Crystal & Space group & Case & Functional & Remark & Result \\
\hline
LaYO3 & P3m1, trigonal & +2.4% biaxial strain parallel to (0001) & DFT-PBE & doubtful & hole effective mass mh* harmonically averaged over directions 1.261 m_0 \\
ordered Cd0.5Zn0.5SnO3 & R3, rhombohedral & +1% equibiaxial strain in (0001), other strain components zero & DFT-PBE & doubtful & hole effective mass mh* harmonically averaged over directions 2.760 m_0 \\
GaAl6SbAs6 & Cm, monoclinic & - & rSCAN & doubtful & hole effective mass mh* harmonically averaged over directions 0.375 m_0 \\
La2CrAlO6 & R-3 & - & DFT-PBE & - & hole effective mass mh* harmonically averaged over directions 2.754 m_0; largest local spin magnetic moment μ_spin 2.696 Bohr magnetons \\
GeSi2O6 & C222 & +3.6% biaxial strain in the (100) plane, other dimensions held & DFT-PBEsol & doubtful & hole effective mass mh* harmonically averaged over directions 2.765 m_0 \\
ordered Hf0.5Ti0.5O2 & I4_1md, tetragonal & +2.25% biaxial strain parallel to (001) & DFT-PBE & - & hole effective mass mh* harmonically averaged over directions 4.370 m_0 \\
SrAl2HfO6 & R32, rhombohedral & - & DFT-PBEsol & doubtful & hole effective mass mh* harmonically averaged over directions 1.004 m_0 \\
Ge3Si7 & Cm & +2% biaxial strain in the (100) plane, other dimensions held & GFN1-xTB (tight binding) & - & hole effective mass mh* harmonically averaged over directions 0.235 m_0; energy difference ΔE with respect to the unstrained lattice 10.15 meV/atom; average in-plane stress (tensile positive) 3.359 GPa \\
BiSbS3 & - & nanosheet, isotropic in-plane strain of +3% & DFT-PBE & - & hole effective mass mh* harmonically averaged over directions 1.167 m_0; energy difference ΔE with respect to the unstrained lattice 13.60 meV/atom; mean in-plane stress (σxx + σyy)/2 (negative in compression) 2.548 N/m \\
ordered Ba0.5Sr0.5ZrO3 & Imm2, orthorhombic & -3% equibiaxial strain in (010), other strain components zero & DFT-PBEsol & doubtful & hole effective mass mh* harmonically averaged over directions 2.400 m_0; energy difference ΔE with respect to the unstrained lattice 35.52 meV/atom \\
ordered MgGe0.5Si0.5O3 & Cc, monoclinic & - & DFT-PBEsol & - & hole effective mass mh* harmonically averaged over directions 3.698 m_0 \\
ordered Hf0.25Ti0.75O2 & C2/m, monoclinic & - & DFT-PBEsol & - & hole effective mass mh* harmonically averaged over directions 2.923 m_0 \\
Ge2Sc2Te5 & P-3m1, trigonal & +1% uniaxial strain parallel to [1-100] & DFT (LDA) & - & hole effective mass mh* harmonically averaged over directions 0.589 m_0; energy difference ΔE with respect to the unstrained lattice 0.641 meV/atom; uniaxial stress (tension positive) 0.760 GPa \\
MgAl2ZrO6 & P4/mmm, tetragonal & - & SCAN & doubtful & hole effective mass mh* harmonically averaged over directions 1.637 m_0 \\
w-BN & P63mc & -3% uniaxial strain along [0001] & DFT-PBEsol & - & hole effective mass mh* harmonically averaged over directions 0.746 m_0 \\
ordered AlIn0.5Ga0.5O3 & R3, rhombohedral & - & DFT-PBE & - & hole effective mass mh* harmonically averaged over directions 1.771 m_0 \\
ordered Cd0.5Hg0.5S & Cm, monoclinic & +1% uniaxial strain parallel to [100] & AM05 & - & hole effective mass mh* harmonically averaged over directions 0.177 m_0; energy difference ΔE with respect to the unstrained lattice 0.370 meV/atom; uniaxial stress (tension positive) 0.472 GPa \\
ordered InSe0.5S0.5 & P-3m1, trigonal & - & DFT (LDA) & - & hole effective mass mh* harmonically averaged over directions 0.119 m_0 \\
InGa5P3As3 & P3m1, trigonal & P = 3 GPa & DFT-PBE & - & hole effective mass mh* harmonically averaged over directions 0.139 m_0 \\
NaLaHf2O6 & P4/mmm, tetragonal & - & DFT (r2SCAN) & doubtful & hole effective mass mh* harmonically averaged over directions 1.385 m_0 \\
InGaAlAs3 & P1, triclinic & - & DFT-PBEsol & - & hole effective mass mh* harmonically averaged over directions 0.101 m_0; ΔE relative to the Cm configuration 1.928 meV/atom \\
CdHgPCl & Pmm2, orthorhombic & -2.4% biaxial strain parallel to (010) & PBE+D3(BJ) & doubtful & hole effective mass mh* harmonically averaged over directions 0.462 m_0 \\
ordered Sn0.625Ge0.375O & P4mm, tetragonal & P4mm-type order, 50% pairs of dissimilar atoms & vdW-DF-cx & - & hole effective mass mh* harmonically averaged over directions 2.575 m_0 \\
LiAgCO3 & Cc & - & DFT-PBEsol & doubtful & hole effective mass mh* harmonically averaged over directions 2.005 m_0 \\